Simulation summary

r2SCAN meta-GGA run on NbTaK₂O₆ (P4mm), +1% biaxial strain in the (001) plane finished: cell volume per atom = 13.0 Å^3/atom
PET-OMAD-S (machine-learned potential) run on Sc2InAlN4 (R-3m) finished: cell volume per atom = 10.8 Å^3/atom